First-principles data

With MACE-MPA-0 (machine-learned potential), we obtain for a (1 1 0)-oriented cubic Be₂CoMn surface (Fm3̄m) (3.7 Å thick film) a surface energy of 2.1 J m-2.